DFT results

Q: What does r²SCAN+rVV10 give for ScCI in C2/m?
A: The density is 4.74 g/cm³, the energy above competing phases is 43 meV/atom, the cohesive energy is 5.38 eV/atom and the states at Fermi level is 0.37 per eV per atom.

Q: What does r²SCAN+rVV10 give for KRu2P2 in I4/mmm?
A: The density is 5.12 g/cm³, the energy above competing phases is -67 meV/atom, the cohesive energy is 4.99 eV/atom and the states at Fermi level is 0.43 per eV per atom.

Q: What does r²SCAN+rVV10 give for Ac$_{3}$SbSe$_{3}$ in R3c?
A: The density is 7.96 g/cm³, the energy above competing phases is 0 meV/atom and the cohesive energy is 5.33 eV/atom.

Q: What does DFT (PBEsol) give for ZrSnSb in Pnma?
A: The density is 7.88 g/cm³ and the states at Fermi level is 0.45 per eV per atom.

Q: What does DFT (r2SCAN) give for Hf$_{2}$Ni$_{2}$Pb in Cmmm?
A: The density is 12.70 g/cm³, the energy above competing phases is 32 meV/atom, the cohesive energy is 5.38 eV/atom and the states at Fermi level is 0.52 per eV per atom.

Q: What does DFT (r2SCAN) give for Ba$_{5}$NiPd$_{3}$Cu in Cmc2$_{1}$?
A: The density is 6.11 g/cm³, the energy above competing phases is 61 meV/atom, the cohesive energy is 3.43 eV/atom and the states at Fermi level is 0.44 per eV per atom.

Q: What does DFT (r2SCAN) give for Na$_{3}$SnSbO$_{6}$ in P1?
A: The density is 4.68 g/cm³, the energy above competing phases is 46 meV/atom and the cohesive energy is 4.19 eV/atom.

Task: estimate the DFT (r2SCAN) result for Li$_{3}$AgTe$_{2}$ in Pn$\bar{3}$m.
Answer: density 4.49 g/cm³, energy above competing phases 9 meV/atom and cohesive energy 2.94 eV/atom

Q: What does r²SCAN+rVV10 give for perovskite-type YRh3B in Pm-3m?
A: The density is 9.40 g/cm³, the energy above competing phases is -50 meV/atom, the cohesive energy is 6.44 eV/atom and the states at Fermi level is 0.61 per eV per atom.

Experimentally, Na2CO3 (C2/m) has a density of 2.533 g/cm³ and a cohesive energy of 2809.5 kJ/mol (298 K).
Task: estimate the r²SCAN+rVV10 result for sodium carbonate in C2/m.
Answer: density 2.66 g/cm³ and cohesive energy 5.00 eV/atom

Task: estimate the DFT (r2SCAN) result for AgNiF$_{4}$ in Cmmm.
Answer: density 5.27 g/cm³, energy above competing phases 42 meV/atom, cohesive energy 3.59 eV/atom and states at Fermi level 0.29 per eV per atom

When KCu3S2 (C2/m) is measured, the density is 4.46 g/cm³ (CsAg3S2 type, X-ray density, X-ray diffraction).
Task: estimate the DFT (r2SCAN) result for KCu3S2 in C2/m.
Answer: density 4.58 g/cm³, energy above competing phases 23 meV/atom and cohesive energy 3.65 eV/atom

Task: estimate the DFT (r2SCAN) result for SrV2Al20 in Fd-3m.
Answer: density 3.18 g/cm³, energy above competing phases 4 meV/atom, cohesive energy 3.78 eV/atom and states at Fermi level 0.31 per eV per atom

Experiment gives BiB3O6 (C2) a density of 4.9 g/cm³.
Task: estimate the DFT (r2SCAN) result for α-bismuth triborate in C2.
Answer: density 4.93 g/cm³, energy above competing phases 12 meV/atom and cohesive energy 6.09 eV/atom

Task: estimate the DFT (PBEsol) result for PdPtZn$_{2}$ in P4/mmm.
Answer: density 12.98 g/cm³ and states at Fermi level 0.22 per eV per atom

Task: estimate the r²SCAN+rVV10 result for Na$_{2}$BaCe$_{2}$As$_{4}$ in R$\bar{3}$m.
Answer: density 5.08 g/cm³, energy above competing phases 47 meV/atom and cohesive energy 4.02 eV/atom

Q: What does DFT (r2SCAN) give for NbGa$_{2}$ in Pnma?
A: The density is 8.01 g/cm³, the energy above competing phases is 0 meV/atom, the cohesive energy is 4.41 eV/atom and the states at Fermi level is 0.33 per eV per atom.

Measurements on CdCrO4 (Cmcm) find a density of 4.5 g/cm³ (orthorhombic, 298 K).
Task: estimate the DFT (r2SCAN) result for α-cadmium chromate.
Answer: density 4.41 g/cm³, energy above competing phases -109 meV/atom and cohesive energy 4.36 eV/atom

In experiments on Ca2SiO4 (orthorhombic), the density is 2.97 g/cm³ (second of two orthorhombic forms listed).
Q: What does DFT (r2SCAN) give for dicalcium silicate in Pna2$_{1}$?
A: The density is 3.32 g/cm³ and the cohesive energy is 6.20 eV/atom.

Task: estimate the DFT (PBE) result for LaPt$_{4}$In in F$\bar{4}$3m.
Answer: density 14.76 g/cm³, energy above competing phases -31 meV/atom, cohesive energy 5.61 eV/atom and states at Fermi level 0.52 per eV per atom

Experiment gives Tl2SiF6 (Fm-3m) a density of 5.72 g/cm³.
Task: estimate the DFT (r2SCAN) result for thallium hexafluorosilicate in Fm$\bar{3}$m.
Answer: density 6.08 g/cm³, energy above competing phases -53 meV/atom and cohesive energy 4.44 eV/atom

Q: What does DFT (r2SCAN) give for Y$_{2}$NiIn in Amm2?
A: The density is 6.07 g/cm³, the energy above competing phases is 161 meV/atom, the cohesive energy is 4.19 eV/atom and the states at Fermi level is 0.81 per eV per atom.

Q: What does r²SCAN+rVV10 give for Cs$_{2}$Zn$_{3}$O$_{4}$ in C2/c?
A: The density is 5.93 g/cm³, the energy above competing phases is -13 meV/atom and the cohesive energy is 3.58 eV/atom.

Q: What does DFT (PBEsol) give for LaRuGe in P4/nmm?
A: The density is 8.08 g/cm³ and the states at Fermi level is 0.80 per eV per atom.

Task: estimate the r²SCAN-D4 result for the ATO framework of SiO$_{2}$ with CH$_{2}$ at 6 bridging sites.
Answer: density 1.89 g/cm³

As measured, Pt3In (Pm-3m) has a density of 18.33 g/cm³ (yixunite, given as specific gravity).
Q: What does DFT (r2SCAN) give for Cu3Au-type Pt$_{3}$In?
A: The density is 17.97 g/cm³, the energy above competing phases is -51 meV/atom, the cohesive energy is 5.29 eV/atom and the states at Fermi level is 0.78 per eV per atom.

Task: estimate the DFT (r2SCAN) result for Ti$_{2}$W$_{4}$Al$_{2}$C$_{5}$ in P$\bar{6}$m2.
Answer: density 10.26 g/cm³, cohesive energy 7.08 eV/atom and states at Fermi level 0.161 per eV per atom

Q: What does DFT (r2SCAN) give for ZrPtAu in I4mm?
A: The density is 14.82 g/cm³, the energy above competing phases is 16 meV/atom, the cohesive energy is 5.89 eV/atom and the states at Fermi level is 0.35 per eV per atom.

Task: estimate the r²SCAN+rVV10 result for RbTe$_{2}$O$_{4}$Cl in P4/mmm.
Answer: density 5.41 g/cm³, energy above competing phases 191 meV/atom and cohesive energy 3.54 eV/atom

Q: What does r²SCAN+rVV10 give for BeInGaTe$_{4}$ in I$\bar{4}$?
A: The density is 5.57 g/cm³ and the cohesive energy is 3.21 eV/atom.

Task: estimate the DFT (r2SCAN) result for AuMo$_{6}$S$_{8}$ in R$\bar{3}$.
Answer: density 6.21 g/cm³, energy above competing phases 52 meV/atom, cohesive energy 4.79 eV/atom and states at Fermi level 0.56 per eV per atom

Task: estimate the DFT (PBE) result for BaAu in Cmcm.
Answer: density 8.06 g/cm³, cohesive energy 3.21 eV/atom and states at Fermi level 0.73 per eV per atom